First-principles data

## extra Y atom in OSG (SiCOH) with a methyl group on every Si, net charge +1, mean of the cells
DD-PBE0 on r2SCAN geometries results
remark: not checked against measurements; the glass is a bond-switching model; a saddle is unconfirmed; a lower path may be missing
barrier to migrate 10 Å from its lowest site: 4.67 eV

## Cu_i in amorphous HfO2, net charge +1, mean of the cells
r2SCAN+rVV10 on r2SCAN geometries results
remark: not checked against measurements; a learned potential made the glass; a lower path may be missing
barrier to migrate 10 Å from its lowest site: 2.12 eV